First-principles data

Compound; Space group; Functional; Result
CaMgSi; F-43m, no. 216; r2SCAN meta-GGA; "nearest neighbours (Ca–Si) 2.92 Å; nearest neighbours (Mg–Si) 2.92 Å"
Eu2Au2Sn5; P21/m; r2SCAN meta-GGA; "nearest neighbours (Au–Sn) 2.73 Å; nearest neighbours (Sn–Sn) 2.99 Å; nearest neighbours (Eu–Sn) 3.29 Å; nearest neighbours (Eu–Au) 3.32 Å"
Pb₇V₄O₈F₁₈; P2₁/c, no. 14; r2SCAN meta-GGA; "nearest neighbours (V–O) 1.62 Å; nearest neighbours (V–F) 1.82 Å; nearest neighbours (Pb–F) 2.33 Å"
Mn₅FeRh₆; Immm, no. 71; r2SCAN meta-GGA; "nearest neighbours (Fe–Rh) 2.60 Å; nearest neighbours (Mn–Rh) 2.61 Å"
SrEuH₂Cl₂; P4mm, no. 99; r2SCAN meta-GGA; "nearest neighbours (Eu–H) 2.45 Å; nearest neighbours (Sr–H) 2.48 Å; nearest neighbours (Eu–Cl) 3.05 Å; nearest neighbours (Sr–Cl) 3.06 Å"
Ag₅Sb; Cmmm, no. 65; r2SCAN meta-GGA; "nearest neighbours (Ag–Ag) 2.89 Å; nearest neighbours (Ag–Sb) 2.96 Å"
Mn₂Cu₄InSn; R-3m, no. 166; r2SCAN meta-GGA; "nearest neighbours (Mn–Cu) 2.66 Å; nearest neighbours (Cu–In) 2.67 Å; nearest neighbours (Cu–Sn) 2.68 Å"
ScRhO₃; Cmcm, no. 63; r2SCAN meta-GGA; "nearest neighbours (Rh–O) 2.00 Å; nearest neighbours (Sc–O) 2.08 Å"